[Boltzmann equation in r²SCAN] ZnWN₂ (space group #186), temperature: 300: mean width of the phonons, as a share of their frequency, at 300 K by the Boltzmann equation in r2SCAN = 1.18 %, share of the lattice thermal conductivity that is tunnelling between modes at 300 K by the Boltzmann equation in r2SCAN = 0.40 %